The (100) face of BaAg₂Se₂ (I4₁/amd, #141) was studied in DFT (r2SCAN), where its ionization potential equals 4.95 eV.
Within DFT-PBEsol, the (101) face of TiCoPd₂ (P4/mmm, #123) is found to have a surface energy per unit area of 2.41 J/m².
Within DFT-PBEsol, thorium ditelluride (ThTe₂) (P-62m, #189) is found to have a total magnetic moment per atom of 0.00 μB per atom.
Within G0W0 with the Wannier-Mott model (from r2SCAN), W₂O₅I₂ (C2/c, #15) (remark: with the binding by the Wannier-Mott model) is found to have a G0W0-BSE energy of the first direct exciton of 1.01 eV.
The (111) surface of antifluorite Li2S (Fm-3m) was studied in DFT (r2SCAN), where its surface energy per unit area equals 0.39 J/m².
LiMnAs (P4/nmm) was studied in r2SCANh, where its total magnetic moment per atom equals 0.00 μB per atom.
Within DFT (r2SCAN), Sc₂WN₄ (P-6m2, #187) is found to have a volume per atom of 10.7 Å³/atom.
Within DFT (r2SCAN), W2Mo9MnC6 (Cm) is found to have a volume per atom of 12.3 Å³/atom.
LaInSe₃ (P4mm, #99) was studied in r2SCAN+rVV10, where its total magnetic moment per atom equals 0.00 μB per atom.
Within DFT (r2SCAN), YGaO₂ (P2₁/m, #11) is found to have a volume per atom of 15.4 Å³/atom.
Within r2SCAN+rVV10, the (110) face of K₅Ti₆Te₁₂ (C2/m, #12) (remark: perhaps lowered by a distortion) is found to have a surface energy per unit area of 0.36 J/m².
Within r2SCAN+U, CaYNiF₇ (P2₁, #4) is found to have a volume per atom of 12.6 Å³/atom.
Within DFT (r2SCAN), Cr₂Ga₃Si (P2, #3) is found to have a maximum local magnetic moment of 3.29 μB, a saturation magnetisation μ_0M_s of 0.03 T and a Fermi-level spin polarization magnitude of 3 %.
RuWO₅ (P2₁/c, #14) was studied in r2SCAN+rVV10, where its calculated energy gap equals 0.09 eV.
Within DFT (r2SCAN), MoMnFe (P4₁22, #91) is found to have an E_f of 0.16 eV/atom.
The (210) face of β-Mn-type Mo₃Al₂C was studied in DFT (r2SCAN), where its E_vac − E_F equals 4.34 eV.